Computed values

According to HSE06, substitutional Mn on the Cu site (Mn_{Cu}) (next to 3 Cu and 9 Pt) in Pt₂Cu (#156) (1 in 12) has a density of states N(E) averaged over approximately EF ± 0.4 eV of 0.507 states/eV per atom, a spin polarization near EF of 0.05 %, a total spin moment per cell of 4.915 Bohr magnetons and a largest local spin magnetic moment μ_spin of 4.421 Bohr magnetons.
At the r2SCAN level, NbCoAl (#107) shows a density of states N(E) averaged over approximately EF ± 0.4 eV of 0.638 states/eV per atom, a spin polarization near EF of -16.92 % and a largest local spin magnetic moment μ_spin of 1.238 Bohr magnetons.
At the r2SCAN+SOC level, substitutional Ge on the Si site (Ge_{Si}) in A15 W₃Si (#223) (12.5% Ge) shows a density of states N(E) averaged over approximately EF ± 0.4 eV of 0.419 states/eV per atom.
At the HSE06 level, Zn substituting for In in Ag3In (C2/m) (1 in 8) shows a density of states N(E) averaged over approximately EF ± 0.4 eV of 0.270 states/eV per atom.
According to r2SCAN, Pt substituting for Ni in Ni3Si (Pm-3m) (1 in 24) has a density of states N(E) averaged over approximately EF ± 0.4 eV of 0.589 states/eV per atom.
At the HSE06 level, substitutional P on the S site (P_{S}) in TiNb₃S₆ (#182) (1 in 24) shows a density of states N(E) averaged over approximately EF ± 0.4 eV of 0.117 states/eV per atom, a spin polarization near EF of 17.25 %, a total spin moment per cell of 3.002 Bohr magnetons and a largest local spin magnetic moment μ_spin of 0.864 Bohr magnetons.
According to r2SCAN+D3(BJ)-ATM, Ru₄Cu₃O₁₂ (#204) has a density of states N(E) averaged over approximately EF ± 0.4 eV of 0.659 states/eV per atom.
At the revTPSS level, Pd substituting for Rh in NbRh3 (Pm-3m) (8.33% Pd) shows a density of states N(E) averaged over approximately EF ± 0.4 eV of 0.632 states/eV per atom.
At the HSE06 level, substitutional Sc on the Hf site (Sc_{Hf}) in Hf₂Ga₂Al (#127) (1 in 16) shows a density of states N(E) averaged over approximately EF ± 0.4 eV of 0.315 states/eV per atom.
According to r2SCAN+SOC, substitutional Sb on the As site (Sb_{As}) in ordered InP₀.₅As₀.₅ (#123) (1 in 8) has a density of states N(E) averaged over approximately EF ± 0.4 eV of 0.489 states/eV per atom.
According to r2SCAN, MnFeCo₂Ni₄ (#12) has a density of states N(E) averaged over approximately EF ± 0.4 eV of 0.689 states/eV per atom, a spin polarization near EF of -52.66 % and a largest local spin magnetic moment μ_spin of 3.403 Bohr magnetons.
At the r2SCAN-L level, TaW₂Sn (#40) shows a density of states N(E) averaged over approximately EF ± 0.4 eV of 0.445 states/eV per atom and a ΔH_mix relative to W₃Sn (Pm3̄n) and Ta₃Sn (Pm3̄n) of -71.22 meV per atom.
According to r2SCAN+D3(BJ), ZrPd₆Zn (#123) has a density of states N(E) averaged over approximately EF ± 0.4 eV of 0.570 states/eV per atom.
According to LDA, neutral Ga on the Pt site (Ga_{Pt}) in Pt₃GaO₈ (#166) (24-atom cell) has a density of states N(E) averaged over approximately EF ± 0.4 eV of 0.661 states/eV per atom.
At the r2SCAN level, substitutional Zr on the Nb site (Zr_{Nb}) in L12 NbRu₃ (25% Zr) shows a density of states N(E) averaged over approximately EF ± 0.4 eV of 1.063 states/eV per atom.
At the r2SCAN+rVV10 level, Sc₂Mn₃Zn₃Cd (#8) shows a density of states N(E) averaged over approximately EF ± 0.4 eV of 0.599 states/eV per atom.
At the PBEsol level, substitutional Ru on the Rh site (Ru_{Rh}) in Rh₂Cu₂Zn₃ (#166) (12.5% Ru) shows a density of states N(E) averaged over approximately EF ± 0.4 eV of 0.550 states/eV per atom.
At the HSE06 level, a neutral Bi-on-Ga antisite in Sc10Ga3Bi3 (P-62m) (32-atom cell) shows a density of states N(E) averaged over approximately EF ± 0.4 eV of 0.507 states/eV per atom.
According to MS1, a neutral In vacancy defect (Vac_{In}) (next to 6 In and 8 Pd) in HfPd₅In₄ (#123) (40-atom cell) has a density of states N(E) averaged over approximately EF ± 0.4 eV of 0.412 states/eV per atom.
At the r2SCAN+SOC level, substitutional B on the C site (B_{C}) (next to 1 C) in YC₂ (#12) (1 in 16) shows a density of states N(E) averaged over approximately EF ± 0.4 eV of 0.193 states/eV per atom.
At the LDA level, a neutral Cu-on-Bi antisite (8-fold site) in CuTi2Bi3 (P-4m2) (24-atom cell) shows a density of states N(E) averaged over approximately EF ± 0.4 eV of 0.873 states/eV per atom.
At the PBEsol level, In₇AsSb₆ (#8) shows a density of states N(E) averaged over approximately EF ± 0.4 eV of 0.069 states/eV per atom.
According to r2SCAN+D3(BJ)+SOC, HfIrGe (Pnma) has a density of states N(E) averaged over approximately EF ± 0.4 eV of 0.500 states/eV per atom.
According to PBEsol, Ca₅Ge₃O (#69) has a density of states N(E) averaged over approximately EF ± 0.4 eV of 0.550 states/eV per atom.
At the r2SCAN level, SrPd₂Au₄ (#139) shows a density of states N(E) averaged over approximately EF ± 0.4 eV of 0.335 states/eV per atom.
At the WC level, MgPd₃Au₃ (#176) shows a density of states N(E) averaged over approximately EF ± 0.4 eV of 0.332 states/eV per atom.
At the r2SCAN+rVV10 level, a neutral Ni vacancy (11-fold site) in Ta2Ni5 (C2/c) (28-atom cell) shows a density of states N(E) averaged over approximately EF ± 0.4 eV of 0.815 states/eV per atom.
According to PBEsol, neutral Mg on the Zn site (Mg_{Zn}) in Ba₃Mg₄Zn₄ (#121) (33-atom cell) has a density of states N(E) averaged over approximately EF ± 0.4 eV of 0.788 states/eV per atom.
According to r2SCAN, a neutral Ba vacancy defect (Vac_{Ba}) in ordered BaIn₃.₅Al₀.₅ (#115) (30-atom cell) has a density of states N(E) averaged over approximately EF ± 0.4 eV of 0.295 states/eV per atom.
According to PBEsol, NiCu8Al3 (C2) has a density of states N(E) averaged over approximately EF ± 0.4 eV of 0.353 states/eV per atom.
According to HSE06, substitutional Zn on the Mn site (Zn_{Mn}) in full-Heusler MnFe₂Si (25% Zn) has a density of states N(E) averaged over approximately EF ± 0.4 eV of 0.492 states/eV per atom, a spin polarization near EF of -40.13 %, a total spin moment per cell of 30.17 Bohr magnetons and a largest local spin magnetic moment μ_spin of 3.565 Bohr magnetons.
According to vdW-DF3-opt2, Mg substituting for Pt in 1T-PtSe2 (P-3m1) (11.1% Mg) has a density of states N(E) averaged over approximately EF ± 0.4 eV of 0.306 states/eV per atom.